Computed values

Crystal; Symmetry; Case; Functional; Remark; Average Fermi velocity [×10⁵ m/s]
hafnium nickel phosphide Hf4NiP; P4/mcc; r2SCAN-optimized geometry; HSE06; -; 3.94
Mg5Hg3 intermetallic; P63/mcm; r2SCAN-optimized geometry; r2SCAN + spin-orbit coupling; -; 8.93
Hf3Cu4Si4; Immm; r2SCAN structure, axes a < b < c; HSE06; -; 5.77
BaPt5; P6/mmm; r2SCAN structure; r2SCAN + spin-orbit coupling; -; 4.87
Zr2Cd intermetallic; I4/mmm; r2SCAN-optimized geometry; PBEsol; -; 4.39
Ca4Ni4Ge3; Cmcm; r2SCAN structure, axes a < b < c; PBEsol; -; 4.85
strontium copper antimonide SrCu2Sb2; P4/nmm; r2SCAN-optimized geometry; LAK; -; 8.95
barium palladium antimonide BaPd2Sb2; I4/mmm; r2SCAN-optimized geometry; PBEsol; without dispersion, so weakly bound layers or chains may lie too far apart; 7.37
LaIr4B4; P42/n; r2SCAN structure; r2SCAN + spin-orbit coupling; -; 3.29
CuZr2S4; Fd-3m; r2SCAN structure; LAK; -; 4.45
yttrium cobalt silicide YCoSi2; Cmcm; structure optimized with r2SCAN, axes chosen so that b > a > c; r2SCAN + spin-orbit coupling; -; 5.69
zirconium palladium phosphide Zr5Pd9P7; Amm2; r2SCAN-relaxed structure, a < c < b; LAK; -; 2.33
Pt3Ga intermetallic; I4/mcm; r2SCAN-optimized geometry; r²SCAN; the lattice has imaginary phonons at 295 K in one or more functionals; 4.41
CuAuSn intermetallic; I4/mmm; r2SCAN-optimized geometry; r2SCAN + spin-orbit coupling; -; 11.5
La2MgCu2 intermetallic; P4/mbm; r2SCAN-optimized geometry; LAK; -; 3.62
Pt13In9 intermetallic; C2/m; crystal structure from r²SCAN, cell edges b, c, a in order of increasing length; PBEsol; -; 4.97